Computed values

When the V_Ba defect in KBaYSi2O7 in P21/c, #14 is calculated with r2SCAN with HSE06 band edges (remark: further charges may be stable), the transition level ε(−/2−) measured from the VBM is 1.72 eV and the transition level ε(−/2−) measured down from the CBM is 4.77 eV.
When the S_Se defect in Bi2Se2S in Pnma, #62 (multiplicity 4, Wyckoff letter c, fractional position 0.22, 0.25, 0.3) is calculated with r2SCAN+rVV10 with HSE06 band edges (remark: further charges may be stable), the transition level ε(2+/0) measured from the VBM is 0.24 eV and the transition level ε(2+/0) measured down from the CBM is 1.29 eV.
We ran r2SCAN with HSE06 band edges on Mg vacancy in Mg2SnSiP4 in I-4 (site 2c at 0 0.5 0.25) (remark: further charges may be stable) and found that its transition level ε(−/2−) measured from the VBM is 1.17 eV and its transition level ε(−/2−) measured down from the CBM is 1.18 eV.
When the Ca_Y defect in YF3 in P-3c1, #165 is calculated with r2SCAN with HSE06 band edges (remark: further charges may be stable), the transition level ε(0/−) measured from the VBM is 2.07 eV and the transition level ε(0/−) measured down from the CBM is 7.95 eV.
When the Zr_i defect in Sr2ZrO4 in Pbam, #55 is calculated with r2SCAN with HSE06 band edges (remark: further charges may be stable), the transition level ε(+/0) measured from the VBM is 4.26 eV and the transition level ε(+/0) measured down from the CBM is 0.85 eV.
We ran HSE06 on the Fe_Sr defect in Sr6SeS5 in C2/m, #12 (Wyckoff position 8j (0.25, 0.33, 0.75)) and found that its transition level ε(3+/+) measured from the VBM is 0.06 eV, its transition level ε(3+/+) measured down from the CBM is 3.30 eV, its transition level ε(+/0) measured from the VBM is 0.77 eV, its transition level ε(+/0) measured down from the CBM is 2.59 eV, its transition level ε(0/−) measured from the VBM is 3.08 eV and its transition level ε(0/−) measured down from the CBM is 0.28 eV.
When the V_N defect in MgGeN2 in I-42d, #122 is calculated with r2SCAN with HSE06 band edges, the transition level ε(0/−) measured from the VBM is 3.28 eV and the transition level ε(0/−) measured down from the CBM is 0.68 eV.
When Nd incorporated on the Pb sublattice in PbB4O7 in Pmn2_1 is calculated with r2SCAN with HSE06 band edges (remark: further charges may be stable; 4f levels left out), the transition level ε(+/0) measured from the VBM is 4.96 eV and the transition level ε(+/0) measured down from the CBM is 0.66 eV.
We ran HSE06 on the V_Be defect in chalcopyrite BeSiN2 in I-42d, #122 and found that its transition level ε(−/2−) measured from the VBM is 2.28 eV and its transition level ε(−/2−) measured down from the CBM is 2.59 eV.
We ran HSE06 on the Pt_Mg defect in double perovskite La2MgPtO6 and found that its transition level ε(2+/+) measured from the VBM is 1.80 eV, its transition level ε(2+/+) measured down from the CBM is 2.10 eV, its transition level ε(+/0) measured from the VBM is 2.15 eV, its transition level ε(+/0) measured down from the CBM is 1.75 eV, its transition level ε(0/2−) measured from the VBM is 2.77 eV and its transition level ε(0/2−) measured down from the CBM is 1.13 eV.
We ran r2SCAN with HSE06 band edges on the Nb_Ti defect in In2TiO5 in Pnma, #62 and found that its transition level ε(+/0) measured from the VBM is 3.68 eV and its transition level ε(+/0) measured down from the CBM is 0.01 eV.
We ran DD-RSH-CAM on the H_i defect in Cs2ZrF6 in P-3m1, #164 and found that its transition level ε(+/−) measured from the VBM is 9.21 eV and its transition level ε(+/−) measured down from the CBM is 4.09 eV.
When the Fe_Sn defect in Ti2SnO6 in P-31m, #162 is calculated with r2SCAN with HSE06 band edges (remark: further charges may be stable), the transition level ε(4+/−) measured from the VBM is 0.93 eV, the transition level ε(4+/−) measured down from the CBM is 2.54 eV, the transition level ε(−/2−) measured from the VBM is 2.79 eV and the transition level ε(−/2−) measured down from the CBM is 0.68 eV.
When the Pb_Bi defect in LaBiCu2O2S2 in P4mm, #99 is calculated with HSE06, the transition level ε(0/−) measured from the VBM is 0.02 eV and the transition level ε(0/−) measured down from the CBM is 1.40 eV.
When an Al_La-Zr_La pair in hexagonal La2O3 in P-3m1, #164 is calculated with r2SCAN (remark: the host may rearrange around Al_La–Zr_La(+2)), the transition level ε(2+/+) measured from the VBM is -0.16 eV.
We ran HSE06 on the Al_Sn defect in BaSnS3 in Pnma, #62 and found that its transition level ε(+/−) measured from the VBM is 0.58 eV and its transition level ε(+/−) measured down from the CBM is 1.11 eV.
We ran HSE06 on the Tm_Mg defect in MgSiAsP in I212121, #24 (remark: 4f levels left out) and found that its transition level ε(+/0) measured from the VBM is 1.85 eV and its transition level ε(+/0) measured down from the CBM is 0.04 eV.
We ran DD-RSH-CAM on interstitial F in CsBF4 in Pnma and found that its transition level ε(+/0) measured from the VBM is 2.24 eV, its transition level ε(+/0) measured down from the CBM is 12.69 eV, its transition level ε(0/−) measured from the VBM is 7.52 eV and its transition level ε(0/−) measured down from the CBM is 7.41 eV.
We ran HSE06 on the N_O defect in Ba3SrZn2W2O12 in R3m, #160 (on the 9b lattice site at 0.17, 0.83, 0.08) and found that its transition level ε(3+/2+) measured from the VBM is 1.15 eV and its transition level ε(3+/2+) measured down from the CBM is 3.33 eV.
When the Al_Si defect in orthorhombic Ca2Si is calculated with r2SCAN with HSE06 band edges, the transition level ε(0/−) measured from the VBM is 0.27 eV and the transition level ε(0/−) measured down from the CBM is 0.44 eV.
When F on S's site in AgIn5S8 in F-43m (site 16e at 0.87 0.87 0.87) is calculated with r2SCAN with HSE06 band edges, the transition level ε(+/0) measured from the VBM is 0.94 eV and the transition level ε(+/0) measured down from the CBM is 0.01 eV.
When an O_i-O_i pair in cubic Y2O3 is calculated with HSE06 (remark: O_i–O_i(-4) is lower with its parts further apart), the transition level ε(2−/4−) measured from the VBM is 2.87 eV and the transition level ε(2−/4−) measured down from the CBM is 2.79 eV.
We ran DD-RSH-CAM on the Ba_Mg defect in Ba2Mg(BO3)2 in R-3m, #166 and found that its transition level ε(0/−) measured from the VBM is 7.07 eV, its transition level ε(0/−) measured down from the CBM is 1.40 eV, its transition level ε(3−/4−) measured from the VBM is 7.96 eV and its transition level ε(3−/4−) measured down from the CBM is 0.51 eV.
When the V_Nd defect in LiTlNd2Mo4O16 in C2/c, #15 is calculated with HSE06 (remark: 4f levels left out), the transition level ε(2−/3−) measured from the VBM is 1.26 eV and the transition level ε(2−/3−) measured down from the CBM is 2.55 eV.
We ran r2SCAN+rVV10 with HSE06 band edges on the V_S defect in Li3TlTiS4 in P-43m, #215 (remark: further charges may be stable) and found that its transition level ε(2+/+) measured from the VBM is 0.68 eV, its transition level ε(2+/+) measured down from the CBM is 2.93 eV, its transition level ε(+/0) measured from the VBM is 2.61 eV and its transition level ε(+/0) measured down from the CBM is 0.99 eV.
We ran HSE06 on the V_O defect in calcite-type ScBO3 (remark: further charges may be stable) and found that its transition level ε(2+/0) measured from the VBM is 3.67 eV, its transition level ε(2+/0) measured down from the CBM is 2.63 eV, its transition level ε(0/−) measured from the VBM is 5.92 eV, its transition level ε(0/−) measured down from the CBM is 0.38 eV, its transition level ε(−/2−) measured from the VBM is 6.17 eV and its transition level ε(−/2−) measured down from the CBM is 0.13 eV.
We ran HSE06 on the Nb_i defect in m-LaNbO4 and found that its transition level ε(2+/+) measured from the VBM is 3.45 eV, its transition level ε(2+/+) measured down from the CBM is 1.92 eV, its transition level ε(+/0) measured from the VBM is 4.26 eV, its transition level ε(+/0) measured down from the CBM is 1.11 eV, its transition level ε(0/−) measured from the VBM is 4.49 eV and its transition level ε(0/−) measured down from the CBM is 0.88 eV.
We ran r2SCAN with HSE06 band edges on the Se_i defect in defect chalcopyrite ZnGa2Se4 in I-4, #82 (remark: further charges may be stable) and found that its transition level ε(2+/0) measured from the VBM is 0.68 eV and its transition level ε(2+/0) measured down from the CBM is 1.84 eV.
When the H_i defect in BaSr2GaO4F in I4/mcm, #140 is calculated with HSE06, the transition level ε(+/−) measured from the VBM is 4.23 eV and the transition level ε(+/−) measured down from the CBM is 1.50 eV.
When F vacancy in ZrF4 in P21/c (site 4e at 0.14 0.66 0.52) is calculated with r2SCAN with HSE06 band edges, the transition level ε(+/0) measured from the VBM is 6.98 eV and the transition level ε(+/0) measured down from the CBM is 0.87 eV.
We ran HSE06 on the Al_Ge defect in CuGePS in R3m, #160 and found that its transition level ε(0/−) measured from the VBM is 0.05 eV and its transition level ε(0/−) measured down from the CBM is 0.59 eV.
We ran HSE06 on the V_Mg defect in MgHgZn2S4 in I-42m, #121 and found that its transition level ε(2+/0) measured from the VBM is 0.84 eV, its transition level ε(2+/0) measured down from the CBM is 1.84 eV, its transition level ε(0/2−) measured from the VBM is 1.31 eV and its transition level ε(0/2−) measured down from the CBM is 1.37 eV.